Simulation summary

Crystal & Method & Remark & Pressure [GPa] \\
\hline
non-crystalline C$_{0.69}$N$_{0.13}$Si$_{0.11}$O$_{0.07}$ (3.003 g/cm3) & r2SCAN+rVV10 & a learned potential made the glass; the glass is under strong stress; the alloy has partly unmixed & 10.6 \\
amorphous Si0.693C0.307:H (25 at.% H, mass density 2.187 g cm⁻³) & r2SCAN+rVV10 & a learned potential made the glass & -1.2 \\
non-crystalline C (2.8 g/cm3) & r2SCAN+rVV10 & a learned potential made the glass & 3.1 \\
non-crystalline boron-carbon (80 at.% B and 20 at.% C, 1.972 g/cm3) & r2SCAN+rVV10 & a learned potential made the glass & -7.0 \\
amorphous Si0.433C0.567:H (33 at.% H, mass density 2.379 g cm⁻³) & r2SCAN+rVV10 & a learned potential made the glass & 1.7 \\
amorphous Si44H30C19O7 at 2.209 g/cm³ & r2SCAN+rVV10 & a learned potential made the glass & 0.4 \\
non-crystalline BCH (atomic ratio B:C:H = 25:48:27, 2.213 g/cm3) & r2SCAN+rVV10 & a learned potential made the glass; the glass is under strong stress & 10.5 \\
amorphous B53N26Si21 at 2.115 g/cm³ & r2SCAN+rVV10 & a learned potential made the glass & -2.9 \\
amorphous Si60H30C10 at 1.992 g/cm³ & r2SCAN+rVV10 & a learned potential made the glass; the alloy has partly unmixed & 0.0 \\
non-crystalline silicon-boron-carbon (18 at.% Si, 18 at.% B and 64 at.% C, 2.051 g/cm3) & r2SCAN+rVV10 & a learned potential made the glass & -4.2 \\
non-crystalline silicon-nitrogen (48 at.% Si and 52 at.% N, 2.686 g/cm3) & r2SCAN+rVV10 & a learned potential made the glass & -6.8 \\
amorphous N40Si30B15H15 at 2.541 g/cm³ & r2SCAN+rVV10 & a learned potential made the glass & 1.2 \\
non-crystalline C$_{4}$H (2.310 g/cm3) & r2SCAN+rVV10 & a learned potential made the glass & 7.0 \\
non-crystalline silicon-boron-carbon (19 at.% Si, 28 at.% B and 53 at.% C, 2.455 g/cm3) & r2SCAN+rVV10 & a learned potential made the glass & -5.4 \\
non-crystalline CH (atomic ratio C:H = 56:44, 2.476 g/cm3) & r2SCAN+rVV10 & a learned potential made the glass; the glass is under strong stress & 32.0 \\
amorphous C65B26N9 at 2.812 g/cm³ & r2SCAN+rVV10 & a learned potential made the glass & 7.6 \\
non-crystalline BCNH (atomic ratio B:C:N:H = 37:27:31:5, 2.925 g/cm3) & r2SCAN+rVV10 & a learned potential made the glass; the glass is under strong stress & 11.7 \\
amorphous Si73N27 at 2.443 g/cm³ & r2SCAN+rVV10 & a learned potential made the glass & -1.8 \\
non-crystalline SiNH (atomic ratio Si:N:H = 42:32:26, 2.024 g/cm3) & r2SCAN+rVV10 & a learned potential made the glass & -1.6 \\
non-crystalline CH (atomic ratio C:H = 95:5, 3.254 g/cm3) & r2SCAN+rVV10 & a learned potential made the glass; the glass is under strong stress & 19.0 \\
non-crystalline silicon-boron-carbon-nitrogen (11 at.% Si, 26 at.% B, 54 at.% C and 9 at.% N, 2.165 g/cm3) & r2SCAN+rVV10 & a learned potential made the glass & -2.5 \\
non-crystalline SiCNH (atomic ratio Si:C:N:H = 30:41:9:20, 2.098 g/cm3) & r2SCAN+rVV10 & a learned potential made the glass & -2.5 \\
non-crystalline silicon-boron-nitrogen (30 at.% Si, 15 at.% B and 55 at.% N, 2.854 g/cm3) & r2SCAN+rVV10 & a learned potential made the glass & -3.8 \\
non-crystalline BCH (atomic ratio B:C:H = 15:61:24, 2.814 g/cm3) & r2SCAN+rVV10 & a learned potential made the glass; the glass is under strong stress & 31.1 \\